According to DFT-r2SCAN, Ru_La in hexagonal La2O3 (remark: the spin is unsure) has a μ_Ru in the PAW sphere at defect charge state q = -2 of 0.92 μ_B.